Crystal & Symmetry & System & Functional & Density of states within about 0.2 eV of the Fermi level [states/eV per atom] \\
\hline
CuSnO$_{2}$ & P4mm & freestanding sheet, 1L & revPBE+D3(BJ) & 0.240 \\
CuAl$_{5}$(100) slab & Cmmm & t$_{film}$ = 7.9 Å & PBE & 0.406 \\